Simulation summary

Compound & Symmetry & Method & Density of states within about 0.4 eV of the Fermi level [states/eV per atom] & Shear modulus (Hill average) [GPa] & Young's modulus (Hill average) [GPa] & Elastic constant C11 [GPa] & Elastic constant C12 [GPa] & Elastic constant C13 [GPa] \\
\hline
Ir$_4$Cu & I4/m & DFT (PBEsol) & 0.920 & 176.3 & 450.6 & 528.7 & 240.7 & 245.5 \\